Simulation summary

Compound & Symmetry & Theory & V/N [Å^3/atom] \\
\hline
Ta$_{4}$CN$_{3}$ & Pm & r2SCAN+SOC & 12 \\
ordered Sn$_{0.5}$Ge$_{0.5}$ & R$\bar{3}$m & PBEsol & 29 \\
zirconium disulfide (ZrS$_{2}$) & Fd$\bar{3}$m & LDA & 22 \\
AuPd$_{5}$Ta$_{4}$ & Cmmm & r2SCAN & 16 \\